Simulation summary

Au3In in Pmmn, (100) surface, 9.4 Å film / DFT (PBEsol) / mean distance to the closest neighbouring atom: 2.902 Å / slab thickness d between the centres of the outermost atoms: 7.509 Å / separation of the closest pair of atoms: 2.888 Å
Nb$_5$V$_2$ in No. 12 / PET-OMat-S (machine-learned potential) / mean atomic volume: 17.0 Å³/atom
Nb$_2$AsP in No. 44 / PET-OMat-S (machine-learned potential) / enthalpy of formation: -0.82 eV atom⁻¹
corundum (Al$_2$O$_3$), (0001)-oriented surface, d$_{slab}$ = 4.4 Å / DFT (PBE) / valence band maximum below the vacuum level: 5.54 eV
CsNa$_2$BO$_3$, (100) surface slab, approximately 9 Å thick / DFT (PBE) / unit cell dimension a: 5.675 Å / cell parameter along the b axis: 6.322 Å / mean distance to the closest neighbouring atom: 1.906 Å / thickness excluding van der Waals radii: 7.854 Å
B2CS, sheet / DFT-LDA (remark: doubtful) / E$_{vac}$ − E$_{CBM}$: 3.85 eV
PbAs$_2$O$_6$ in No. 162, (11$\bar{2}$0)-oriented surface, d$_{slab}$ = 10.0 Å / DFT (PBEsol) / valence band maximum below the vacuum level: 7.14 eV
GaB$_3$Sb$_2$P$_2$ in No. 35 / DFT-LDA / calculated E$_g$: 0.00 eV
RuIr$_3$Si$_8$ in No. 65 / PW91 / N(E) within ~0.4 eV of E$_F$: 0.430 states/eV per atom
Pt$_2$PbO$_4$ in No. 2, N$_{O}$ (site 4 of 4), 6.25% N substitution / DFT (PBEsol) / unit cell dimension a: 5.552 Å / cell parameter along the b axis: 6.129 Å / c: 6.659 Å / mean dopant-site bond length (CN = 3): 1.939 Å / change in cell volume per atom: -0.244 %
S in No. 154, Sb$_{S}$, 1 out of 27 / DFT (PBE) / mean dopant-site bond length (CN = 2): 2.466 Å / change in cell volume per atom: 2.976 %
BaSr$_2$HfTi$_2$O$_9$ in No. 164 / DFT (PBE) / average electronic part of the relative permittivity: 5.639 / long-wavelength refractive index n$_∞$ averaged over polarisation directions: 2.375 / n$_e$ − n$_o$: -0.008
MgZnSi$_2$N$_4$ in No. 7, V$_{Si}^{0}$ (site 1 of 2), cell size N$_{atoms}$ = 32 / DFT (PBEsol) (remark: doubtful) / total magnetic moment per cell: 4 Bohr magnetons
BiSb$_3$Se$_4$Te$_2$, Bi$_{Se}^{0}$ (site 2 of 4) in a sheet, 20-atom cell, chemical potentials of the pure elements / DFT (PBEsol) / E$_f$: 1.02 eV
Hf$_2$TiS$_6$ in No. 12, 2D sheet, 1L / PBE+D3(BJ) / E$_{vac}$ − E$_{CBM}$: 5.57 eV
Mo4Se5S3, sheet / DFT (PBEsol) / unit cell dimension a: 6.434 Å / cell parameter along the b axis: 11.13 Å / mean distance to the closest neighbouring atom: 2.441 Å / thickness excluding van der Waals radii: 3.417 Å / avg. distance from Mo to its 6 NNs: 2.469 Å
D023 HfAl$_3$, Ta$_{Hf}$, 10% Ta substitution / r2SCAN meta-GGA / N(E) within ~0.4 eV of E$_F$: 0.267 states/eV per atom
CoNiAl2 in Pmm2, (110) surface, 4.3 Å film / DFT (PBE) / electron work function: 4.55 eV
WMoSe4 in P-6m2, neutral Mo vacancy, under -1.2% of biaxial strain in the (0001) plane, 24-atom cell, from the pure elements / PET-OMat-S+D3(BJ) (machine-learned potential) / E$_f$: 4.81 eV
L12 TiCo3 in Pm-3m, (111) surface, 4.1 Å film / DFT (PBE) (remark: doubtful) / N(E) within ~0.2 eV of E$_F$: 1.214 states/eV per atom / DOS spin polarization near E$_F$: -49.84 % / maximum spin magnetic moment on a single atom: 1.235 Bohr magnetons
hexagonal WC in P-6m2, neutral W vacancy, under -3% of biaxial strain in the (0001) plane, 36-atom cell / DFT (PBE) / average displacement of first-nearest-neighbor atoms away from the defect site: 0.076 Å / maximum host-atom displacement: 0.089 Å
Ba$_2$Ca$_2$TiRuO$_8$ in No. 38 / DFT (PBE) / enthalpy of formation: -2.50 eV atom⁻¹
wurtzite AlN, O$_{i}^{0}$, 36-atom simulation cell, Al-rich chemical potentials / PBEsol+D3(BJ) (remark: doubtful: it includes the strain energy of another functional's geometry) / E$_f$: 1.30 eV
HfZrSi$_2$O$_8$ in No. 119, V$_{Si}^{0}$ (site 1 of 2), 36-atom cell, chemical potentials of the pure elements / DFT (PBE) / E$_f$: 14.67 eV